1. atomic B adsorbed on ferromagnetic Ni(100), boron coverage of 1.8 nm⁻², most stable position: rev-vdW-DF2 height of B above the clean surface's top atoms 0.52 Å, distance from B to the nearest Ni 1.90 Å, Bader charge of B 0.01 e, change in the slab's magnetic moment -1.8 μB